First-principles data

The reaction Al-O + HBr → Al-Br + H-O of one molecule with one Al-O bond in amorphous Al2O3 (at one 1.74 Å bond picked as typical, with the attacked Al bonded to 4 O, and the leaving O to 3 Al at angles of 114° and 116° to the bond) was studied in r2SCAN+rVV10 (remark: this method missed its lab check on reaction energies; a learned potential made the glass; other bonds change too; the search is unsure in glasses with a metal; the attacked bond doesn't fully break), where its reaction Gibbs energy at 25 °C and 1 bar partial pressure of each gas equals 1.77 eV, its reaction Gibbs energy at 400 °C and 1 bar partial pressure of each gas equals 2.39 eV and its reaction Gibbs energy at 900 °C and 1 bar partial pressure of each gas equals 3.18 eV. The reaction Si-O + H2 → Si-H + H-O of one molecule with one Si-O bond in amorphous organosilicate dielectric (SiCOH) with a CH₂ bridge fraction of 0.25 (model composition Si₃₂C₁₆O₄₈H₃₂) (at one 1.63 Å bond picked for a low transition state, with the attacked Si bonded to 3 O and 1 C, and the leaving O to 2 Si at an angle of 127° to the bond) was studied in r2SCAN+rVV10 (remark: this method missed its lab check on reaction energies; the glass is a bond-switching model), where its reaction Gibbs energy at 25 °C and 1 bar partial pressure of each gas equals 2.22 eV, its reaction Gibbs energy at 400 °C and 1 bar partial pressure of each gas equals 2.67 eV and its reaction Gibbs energy at 900 °C and 1 bar partial pressure of each gas equals 3.28 eV. Within r2SCAN+rVV10, the reaction Si-O + NH3 → Si-NH2 + H-O of one molecule with one Si-O bond in amorphous porous organosilicate (SiCOH) with a 2:3 molar ratio of methyl groups to silicon (Si₂₇C₁₈O₄₅H₅₄ structural model) (at one 1.63 Å bond picked as typical, with the attacked Si bonded to 4 O, and the leaving O to 2 Si at an angle of 137° to the bond) (remark: this method missed its lab check on reaction energies; the glass is a bond-switching model) is found to have a reaction Gibbs energy at 25 °C and 1 bar partial pressure of each gas of 0.96 eV, a reaction Gibbs energy at 400 °C and 1 bar partial pressure of each gas of 1.58 eV and a reaction Gibbs energy at 900 °C and 1 bar partial pressure of each gas of 2.36 eV. Within r2SCAN+rVV10, the reaction Si-O + H2O → Si-OH + H-O of one molecule with one Si-O bond in a-SiO_x with x = 1.75 (simulation cell: Si₄₀O₇₀) (at one 1.62 Å bond picked as typical, with the attacked Si bonded to 4 O, and the leaving O to 2 Si at an angle of 125° to the bond) (remark: this method missed its lab check on reaction energies; the glass is a bond-switching model) is found to have a reaction Gibbs energy at 25 °C and 1 bar partial pressure of each gas of 1.12 eV, a reaction Gibbs energy at 400 °C and 1 bar partial pressure of each gas of 1.74 eV and a reaction Gibbs energy at 900 °C and 1 bar partial pressure of each gas of 2.53 eV.